Computed values

C$_8$H$_8$BNF$_2$ (space group No. 4)
functional: r2SCAN+D4
E$_f$: -0.21 eV atom⁻¹

NbPO$_2$N$_2$ (space group No. 109)
functional: hybrid DFT (HSE06)
E$_f$: -1.51 eV atom⁻¹

ScSbO$_4$ (space group No. 14)
functional: DFT (r2SCAN)
E$_f$: -2.56 eV atom⁻¹

NdCuSb$_2$ (space group No. 129)
functional: DFT (r2SCAN)
E$_f$: -0.77 eV atom⁻¹

TmGeO (space group No. 164)
functional: DFT (r2SCAN)
E$_f$: -2.42 eV atom⁻¹

LiO$_3$ (space group No. 44)
functional: DFT (r2SCAN)
E$_f$: -0.66 eV atom⁻¹

Sb$_4$O$_4$BrF$_3$ (space group No. 2)
functional: r2SCAN+rVV10
E$_f$: -1.73 eV atom⁻¹

GaSbSe (space group No. 62)
functional: r2SCAN+rVV10
E$_f$: -0.43 eV atom⁻¹

MnGaO3 (space group Pmma)
functional: DFT (r2SCAN)
E$_f$: -2.07 eV atom⁻¹

Pb$_3$BiAuS$_5$ (space group No. 8)
functional: rev-vdW-DF2
E$_f$: -0.43 eV atom⁻¹

Zn$_2$TiSnN$_4$ (space group No. 31)
functional: DFT (r2SCAN)
E$_f$: -0.56 eV atom⁻¹

Dy$_3$GaSn$_4$ (space group No. 174)
functional: DFT (r2SCAN)
E$_f$: -0.66 eV atom⁻¹